DFT results

Crystal, Symmetry, System, Functional, Remark, Result
Bi2S3O12, C2/c, "Ge substituting for Bi, 1 in 4", r2SCAN+D3(BJ), "doubtful: differences from other cells or methods may come from unequal k-meshes, smearings or other settings", largest on-site spin moment 0.217 μB
hexagonal InNiNb4C2, P-6m2, "neutral Nb self-interstitial, 32-atom supercell", HISS, -, density of states within about 0.4 eV of the Fermi energy 0.379 states/eV per atom
6R-TaSe2, R3m, "Ta-site Y (site 1 of 2), substitution level 1/8", r2SCAN+SOC, "doubtful: the cells may differ in a second way, such as a distortion that only some of them made, so their differences needn't come from the stated change", density of states within about 0.4 eV of the Fermi energy 0.418 states/eV per atom
monoclinic Al5Ni2(001) slab, C2/c, 16.5 Å thick, LDA, -, density of states within about 0.2 eV of the Fermi energy 0.386 states/eV per atom
monoclinic MnMg5S6, C2/m, -, MS2, -, calculated maximum bandgap in the neighbourhood of the Fermi energy 2.040 eV; calculated E_gap (HOMO-LUMO) 2.040 eV
rhombohedral H6SeSBr2, R3m, -, LDA, doubtful: it relaxed to a cell whose proportions differ from the given one's by over 8%, cell volume per atom 14.3 A^3/atom
orthorhombic PtLaMg2(010) slab, Cmcm, 15.5 Å thick, r2SCAN+SOC, doubtful: it includes the strain energy of another functional's geometry, surface energy σ 0.91 J/m2
tetragonal PbPt2Hf, P4/mmm, -, PET-OMat-S (machine-learned potential), -, cell volume per atom 19.6 A^3/atom
tetragonal SnAg3Ba(100) slab, I4mm, 7.4 Å thick, PBEsol, -, surface energy σ 0.76 J/m2
CsMgInAs2, C2/m, -, N12-SX, -, calculated energy gap 1.36 eV
VScB4, -, "(11-20)-cut slab, around 8 Å in thickness", MS1, -, density of states within about 0.2 eV of the Fermi energy 0.325 states/eV per atom
tetragonal SnZrHf(001) slab, P4/nmm, 7.9 Å thick, PBEsol, -, calculated energy gap 0.00 eV
monoclinic AuPd5(010) slab, C2/m, 4.1 Å thick, r2SCAN+SOC, doubtful, density of states within about 0.2 eV of the Fermi energy 1.940 states/eV per atom
tetragonal AlFe2Ta, P4/mmm, "Al-site Zn, substitution level 1/8", r2SCAN, -, unit cell dimension a 4.113 angstrom; lattice constant c 2.994 angstrom; avg. dopant–NN distance (8 neighbors) 2.564 angstrom; ΔV/V (per-atom volumes) -0.158 %
triclinic WTa2CN2, P1, -, PBEsol, -, density of states within about 0.4 eV of the Fermi energy 0.155 states/eV per atom
tetragonal Ag2BeI4, I-42m, -, HSE06, -, calculated minimum direct energy gap 3.593 eV